| crystal | system | method | remark | N 1s BE (vs. E_vac of the adsorbate-free surface, one-point calibration to experiment) [eV] |
|---|---|---|---|---|
| α-cristobalite SiO2(101) with 4.9 single silanols per nm² | N atom (in C4H13N2OV; bonded to 2 C and V; one of 2 alike) of the adsorbed product of the step O-V(NMe2)3* + H2O → O-V(NMe2)2(OH)* + HNMe2 (earlier: V(NMe2)4 binds at O-H and loses NMe2 as HNMe2), coverage 0.61 per nm² | r2SCAN ΔSCF on r2SCAN+rVV10 geometries | its lab check passed, but had no case like this; the product may have lower forms | 404.08 |
| hydroxylated monoclinic HfO2(-111), with 2.3 terminal OH and 2.3 bridging OH per nm² | N atom (in C4H12N2Sb; bonded to 2 C and Sb, and to Hf of the surface; one of 2 alike) of the adsorbed product of the step O-H* + Sb(NMe2)3 → O-Sb(NMe2)2* + HNMe2, coverage 0.76 per nm² | r2SCAN ΔSCF on r2SCAN+rVV10 geometries | its lab check passed, but had no case like this; the product may have lower forms; less sure, as electrons probably drifted into a level that the hole pulls down | 403.85 |